DFT results

[DD-PBE0 on HSE06 geometries] hafnium zirconium oxide (HfZrO4) in Pc, (Al_Hf–C_O) defect complex, polar orthorhombic phase, Hf and Zr in alternate (001) planes, charge 0, spin 1/2, on the O site with 2 Hf and 1 Zr at a mean 2.11 Å, about C1 symmetry, nucleus: Zr with 7 O at 2.09 to 2.26 Å, 3.15 Å from the atom with the most spin (remark: the isotropic part lacks core polarization): axial hyperfine parameter b of ⁹¹Zr (defined by A∥ = a + 2b) = -1.56 MHz
[r2SCAN on HSE06 geometries] monoclinic ZrO2 in P21/c, Al on Zr's site next to Al on Zr's site, charge -1, spin 1/2, about C1 symmetry, nucleus: Zr with 7 O at 2.09 to 2.25 Å, 3.42 Å from the atom with the most spin (remark: this charge is never the stable one; the isotropic part lacks core polarization; in a test radical the isotropic part was over 25% off the all-electron value): axial hyperfine parameter b of ⁹¹Zr (defined by A∥ = a + 2b) = -0.16 MHz